We ran r²SCAN on SrPd4As3 (space group P4/mmm) and found that its electric field gradient (EFG) V_zz at strontium nuclei is -0.95 ×10²¹ V/m², its EFG asymmetry parameter η at the Sr site is 0.00, its magnitude of the Sr quadrupole coupling constant is 7.01 MHz and its highest NQR transition frequency for Sr is 1.17 MHz. We ran r²SCAN on YRh3Zn2 (space group P6/mmm) and found that its mean Bader effective charge Q_B of Y is 1.84 e, its mean Bader effective charge Q_B of Rh is -0.72 e and its mean Bader effective charge Q_B of Zn is 0.17 e. When C8H11N5O3 (space group P-1) is calculated with HSE06, the calculated energy gap is 4.22 eV. We ran r²SCAN+rVV10 on KPb2BiCl8 (space group P2/m) and found that its energy above the ground-state hull is 65 meV atom⁻¹, its cohesive energy (E_coh) is 3.16 eV atom⁻¹, its ρ is 4.14 g/cm^3 and its formation enthalpy with spin-orbit coupling is -1.394 eV atom⁻¹. We ran r²SCAN on Sc6Ir5 (space group Immm) and found that its bulk modulus B_0 is 149 GPa. When AgNiF3 (space group Pnma) is calculated with r²SCAN+U, the B/G is 3.96, the longitudinal sound velocity v_L is 4.75 km s⁻¹, the shear-wave speed c_s is 2.06 km s⁻¹, the average acoustic velocity is 2.33 km s⁻¹, the Debye temp. is 302 K and the minimum lattice thermal conductivity is 0.93 W/m-K. When Yb2BeSi3 (space group Fmmm) is calculated with r²SCAN, the volume per atom is 18.0 A^3/atom. When YPt2Si (space group Pnma) is calculated with r²SCAN, the bulk modulus B_0 is 157 GPa. When La2RhPd3Sn2 (space group P3m1) is calculated with r²SCAN, the La 5d PDOS at E_F (states/eV/La atom) is 0.60, the La 4f PDOS at E_F (states/eV/La atom) is 0.077, the Rh 4d PDOS at E_F (states/eV/Rh atom) is 0.51, the Pd 4d PDOS at E_F (states/eV/Pd atom) is 0.27, the Sn 5s PDOS at E_F (states/eV/Sn atom) is 0.028 and the Sn 5p PDOS at E_F (states/eV/Sn atom) is 0.81. When FeNiPd6 (space group P4/mmm) is calculated with r²SCAN, the optical dielectric constant (real part, 633 nm) is -18 and the ε_2 at 633 nm is 22. We ran r²SCAN+U shifted to the HSE06 gap on MgGaCrO4 (space group P4122) and found that its refractive index extrapolated to infinite wavelength is 1.90, its electronic contribution to the dielectric constant is 3.60, its refractive index at 589 nm is 1.93, its birefringence Δn at long wavelengths is 0.003, its optical anisotropy Δn (589 nm) is 0.004 and its Abbe's number is 41. When TaNb6Sn (space group Pm-3) is calculated with r²SCAN, the mean Bader effective charge Q_B of Ta is -0.33 e, the mean Bader effective charge Q_B of Nb is 0.23 e and the mean Bader effective charge Q_B of Sn is -1.07 e. When Sc3Se2 (space group Pnma) is calculated with r²SCAN, the distance between the nearest scandium and selenium atoms is 2.70 Å. When Rb2CuNiO4 (space group Fdd2) is calculated with r²SCAN+U, the volume per atom is 21.2 A^3/atom. We ran r²SCAN on TaNb6W5 (space group Immm) and found that its volume per atom is 17.0 A^3/atom. We ran r²SCAN shifted to the HSE06 gap on Ca4CmO(BO3)3 (space group Cm) and found that its principal refractive index at 589 nm (axis inclined 22° to c) is 1.73, its index of refraction along b at a wavelength of 589 nm is 1.74 and its n(589 nm) at 33° from the a axis is 1.76. We ran r²SCAN+rVV10 on C10H12CoN2O8S2 (space group C2/c) and found that its energy above the ground-state hull is 225 meV atom⁻¹, its cohesive energy (E_coh) is 4.77 eV atom⁻¹ and its ρ is 1.93 g/cm^3. When MgV4Ru5 (space group P4/mmm) is calculated with r²SCAN, the log-log slope of magnetic moment versus volume is 5.38 and the bulk modulus −V(∂P/∂V) is 210 GPa. When Y4Ag2InGa (space group R-3m) is calculated with r²SCAN, the elastic modulus c11 is 114 GPa, the elastic modulus c12 is 53.1 GPa, the elastic modulus c13 is 42.7 GPa, the elastic modulus c33 is 126 GPa, the elastic modulus c44 is 30.5 GPa and the elastic modulus c14 is -3.1 GPa. We ran r²SCAN on Ca4Pd (space group I4_1/amd) and found that its plasma energy is 2.79 eV, its rms electron group velocity at E_F is 4.20 ×10⁵ m/s, its bulk resistivity × electron mean free path is 28.1 ×10⁻¹⁶ Ω m², its ω_p,min is 2.76 eV, its max. plasma freq. is 2.87 eV and its product of bulk resistivity and mean free path (ρ_0λ) along the optimal axis is 26.1 ×10⁻¹⁶ Ω m². We ran r²SCAN+rVV10 on Zr2TiSe6 (space group C2/m) and found that its band gap pressure coefficient is -61.2 meV/GPa, its calculated bandgap volume deformation potential α_V is 1.80 eV, its calculated derivative of the smallest direct gap with respect to ln V is 1.42 eV and its bulk modulus −V(∂P/∂V) is 29.4 GPa. We ran r²SCAN on Zr3Fe5P4 (space group Pm) and found that its Zr 4d PDOS at E_F (states/eV/Zr atom) is 0.35, its Fe 3d PDOS at E_F (states/eV/Fe atom) is 0.69 and its P 3p PDOS at E_F (states/eV/P atom) is 0.069. When BaGa2AlSi (space group Imm2) is calculated with r²SCAN (remark: metallic, and in good metals electrons carry most of the heat), the B/G is 1.45, the longitudinal sound velocity v_L is 4.74 km s⁻¹, the shear-wave speed c_s is 2.84 km s⁻¹, the average acoustic velocity is 3.14 km s⁻¹, the Debye temp. is 334 K and the minimum lattice thermal conductivity is 0.74 W/m-K. We ran r²SCAN on YMgSn (space group I4/mmm) and found that its ΔE_f is -0.68 eV atom⁻¹.